DFT results

[revPBE] monoclinic PdPt3Si4 (Pm, No. 6): density of states within about 0.2 eV of the Fermi level = 0.253 states/eV per atom
[optB88-vdW] TiAlAs (Fdd2), +1.2% biaxial strain in the (001) plane: density of states within about 0.2 eV of the Fermi level = 0.363 states/eV per atom, energy relative to the unstrained cell = 4.053 meV/atom, mean in-plane stress, positive in tension = 3.433 GPa
[r²SCAN] monoclinic Cd3Se2SnTe2 (C2/m, No. 12), on the lattice of SnGe3Se2Te2: density of states within about 0.2 eV of the Fermi level = 0.104 states/eV per atom
[GGA-PBEsol] tetragonal NiSi2Ti (P4/mmm, No. 123), +2% biaxial strain in the (001) plane: density of states within about 0.2 eV of the Fermi level = 0.457 states/eV per atom, mean Fermi velocity = 4.396 10⁵ m/s, energy relative to the unstrained cell = 7.732 meV/atom, mean in-plane stress, positive in tension = 5.322 GPa
[LAK] Ta3MoVC5 (R3m), +0.5% biaxial strain in the (11-20) plane: density of states within about 0.2 eV of the Fermi level = 0.426 states/eV per atom
[vdW-DF-C09] trigonal S2V (P-3m1, No. 164): density of states within about 0.2 eV of the Fermi level = 0.697 states/eV per atom, mean Fermi velocity = 3.349 10⁵ m/s, shear modulus (Hill average) = 43.39 GPa, Young's modulus (Hill average) = 103.8 GPa, elastic constant C11 = 194.9 GPa, elastic constant C12 = 32.90 GPa
[rSCAN] trigonal SeTe3VW (P3m1, No. 156): density of states within about 0.2 eV of the Fermi level = 0.192 states/eV per atom, spin polarisation near the Fermi level = 56.12 %, largest spin moment on one atom = 1.207 μB
[PBEsol+D3(BJ)] simple cubic Bi (Pm-3m): density of states within about 0.2 eV of the Fermi level = 0.527 states/eV per atom, mean Fermi velocity = 17.53 10⁵ m/s
[GGA-PBE] monoclinic Nb2Se3 (P21/m, No. 11): density of states within about 0.2 eV of the Fermi level = 0.492 states/eV per atom
[SCAN] trigonal AlAsFeN (P3m1, No. 156) (remark: not the ground state): density of states within about 0.2 eV of the Fermi level = 0.506 states/eV per atom, mean Fermi velocity = 3.336 10⁵ m/s, spin polarisation near the Fermi level = -67.55 %, largest spin moment on one atom = 3.802 μB
[GGA-PBEsol] Cr3Ir (Pm-3n), -1.6% uniaxial strain along [110]: density of states within about 0.2 eV of the Fermi level = 1.473 states/eV per atom, energy relative to the unstrained cell = 2.929 meV/atom, uniaxial stress, positive in tension = -4.827 GPa
[LDA] 1T-Se2Ti (P-3m1, No. 164), +1.5% biaxial strain in the (0001) plane, other dimensions held: density of states within about 0.2 eV of the Fermi level = 0.321 states/eV per atom, mean Fermi velocity = 3.908 10⁵ m/s, energy relative to the unstrained cell = 4.181 meV/atom, mean in-plane stress, positive in tension = 2.236 GPa
[GGA-PBEsol] monoclinic Ge3Ni2Pt2Si (Pm, No. 6), -1.5% biaxial strain in the (001) plane: density of states within about 0.2 eV of the Fermi level = 0.357 states/eV per atom, energy relative to the unstrained cell = 5.136 meV/atom, mean in-plane stress, positive in tension = -3.768 GPa
[PBE+D3(BJ)] trigonal MoS2Se2V (P3m1, No. 156): density of states within about 0.2 eV of the Fermi level = 0.277 states/eV per atom, spin polarisation near the Fermi level = -46.72 %, largest spin moment on one atom = 0.711 μB
[r²SCAN+SOC] MoReS3Se (P3m1), +1.5% biaxial strain in the (0001) plane, other dimensions held: density of states within about 0.2 eV of the Fermi level = 0.464 states/eV per atom
[vdW-DF] trigonal Cu3In (P-3m1, No. 164), on the lattice of Ag3In: density of states within about 0.2 eV of the Fermi level = 0.356 states/eV per atom